Simulation summary

With ωB97M-V//ωB97X-D3(BJ), we obtain for gaseous ReH (name: rhenium monohydride) a spin multiplicity of the ground state of 5.